Computed values

amorphous SiO2 with 4.1 OH/nm², reaction O-H* + AlMe2(OiPr) → O-AlMe(OiPr)* + CH4 (AlMe2(OiPr) = isopropoxodimethylaluminium) at a full inhibitor layer of acetic acid (bound by AcOH + OH* → C2H3O2* + H2O; 3.4 per nm²), 1.45 nm² periodic slab, gas held at 10 Pa by transition-state theory on HSE06-D3(BJ)//r2SCAN+rVV10 (remark: not checked against measurements; an unconfirmed saddle; one patch of a glass that a learned potential made; the slab has a lower form; with estimated vibrations) => base-10 logarithm of the unimolecular rate constant from the adsorbed state in s⁻¹ at 250 °C 2.3
amorphous Si3N4 with 4.3 NH2 and 4.3 NH per nm², reaction N-H* + SiH2(NEt2)2 → N-SiH(NEt2)2* + H2 (SiH2(NEt2)2 = bis(diethylamino)silane), 2.33 nm² cell, gas at 10 Pa by transition-state theory on optB88-vdW//r2SCAN+rVV10 (remark: r2SCAN+rVV10 missed its lab check on sticking probabilities; its edge-sharing tetrahedra may be unusually reactive; one patch of a glass that a learned potential made; the slab has a lower form; with estimated vibrations) => base-10 logarithm of the unimolecular rate constant from the adsorbed state in s⁻¹ at 250 °C -2.1
Ru (0001), bare, reaction MoO2Cl2 → MoO2Cl* + Cl* at a full inhibitor layer of bis(dimethylamino)dimethylsilane (bound by SiMe2(NMe2)2 → SiC6H17N2* + ½ H2; 1.9 per nm²), 1.57 nm² periodic slab, gas held at 10 Pa by transition-state theory on rev-vdW-DF2//r2SCAN+rVV10 (remark: not checked against measurements; from a constrained structure, not a true saddle; the adsorbed precursor is ionized, so this holds only at about one per cell; the inhibitors move aside, over an unknown barrier; the top may be a constrained point on the way into the layer; with estimated vibrations) => base-10 logarithm of the unimolecular rate constant from the adsorbed state in s⁻¹ at 400 °C 9.2
amorphous HfO2 with 6.7 OH per nm², reaction O-H* + Ru(tmm)(CO)3 → O-Ru(CO)3(tmm·H)* (Ru(tmm)(CO)3 = tricarbonyl(trimethylenemethane)ruthenium) at a full inhibitor layer of aniline (bound by aniline + OH* → C6H6N* + H2O; 4.2 per nm²), 1.19 nm² cell, gas at 10 Pa by transition-state theory on rev-vdW-DF2//r2SCAN+rVV10 (remark: not checked against measurements; from a constrained structure, not a true saddle; one patch of a glass that a learned potential made; with estimated vibrations) => base-10 logarithm of the unimolecular rate constant from the adsorbed state in s⁻¹ at 250 °C -32.8
amorphous Al2O3 with 7.2 OH/nm², reaction O-[C4H12NSi]* + Mo(NtBu)2(NMe2)2 → O-Mo(NtBu)2(NMe2)* + [C4H12NSi]NMe2 (Mo(NtBu)2(NMe2)2 = bis(tert-butylimido)bis(dimethylamido)molybdenum) at a full inhibitor layer of bis(dimethylamino)dimethylsilane (bound by SiMe2(NMe2)2 + H* → SiC4H12N* + C2H7N; 1.8 per nm²), 1.11 nm² periodic slab, gas held at 10 Pa by transition-state theory on rev-vdW-DF2//r2SCAN+rVV10 (remark: not checked against measurements; a higher saddle may lie on the way; an unconfirmed saddle; crowded by its periodic images; one patch of a glass that a learned potential made; the slab has a lower form; with estimated vibrations) => base-10 logarithm of the unimolecular rate constant from the adsorbed state in s⁻¹ at 250 °C -23.7
bare TiN(100) slab, reaction MoCl5 → MoCl4* + Cl* at a full inhibitor layer of hexanethiol (bound by HexSH → C6H13S* + ½ H2; 5.6 per nm²), 1.78 nm² periodic slab, gas held at 10 Pa by transition-state theory on optB88-vdW//r2SCAN+rVV10 (remark: not checked against measurements; from a constrained structure, not a true saddle; the adsorbed precursor is ionized, so this holds only at about one per cell; the inhibitors move aside, over an unknown barrier; the top may be a constrained point on the way into the layer; with estimated vibrations) => base-10 logarithm of the unimolecular rate constant from the adsorbed state in s⁻¹ at 400 °C -11.9
Mo (110), bare, reaction [C4H7O]* + Mo(PhEt)2 → [C4H7O]Mo(PhEt)* + PhEt (Mo(PhEt)2 = bis(ethylbenzene)molybdenum) at a full inhibitor layer of butanal (bound by butanal → C4H7O* + ½ H2; 5.9 per nm²), 1.54 nm² periodic slab, gas held at 10 Pa by transition-state theory on optB88-vdW//r2SCAN+rVV10 (remark: not checked against measurements; a higher saddle may lie on the way; from a constrained structure, not a true saddle; the true top may be higher; with estimated vibrations) => base-10 logarithm of the unimolecular rate constant from the adsorbed state in s⁻¹ at 250 °C -15.5
W (110), bare, reaction [C5H7O2]* + MoF6 → F* + [C5H7O2]MoF5* at a full inhibitor layer of acetylacetone (enol) (bound by Hacac → C5H7O2* + ½ H2; 2.7 per nm²), 1.48 nm² periodic slab, gas held at 10 Pa by transition-state theory on optB88-vdW//r2SCAN+rVV10 (remark: not checked against measurements; each molecule is taken to wait as the bound ion; from a constrained structure, not a true saddle; its electronic state is in doubt; the adsorbed precursor is ionized, so this holds only at about one per cell; with estimated vibrations) => base-10 logarithm of the unimolecular rate constant from the adsorbed state in s⁻¹ at 400 °C 2.8